Calculated properties

Compound, Symmetry, Theory, Result, observed
CuPt-ordered Ga2AsP, -, HSE, calculated Eg (direct) 1.86 eV, "GaP0.5As0.5 (alloy, F-43m): smallest direct gap = 2.04 eV (polycrystal, 1e+17 carriers per cm³, 300 K, electroreflectance)"
tetragonal Tl2Sb, "I4/mcm, tetragonal", r²SCAN, volume per atom 32.1 Å3/atom, -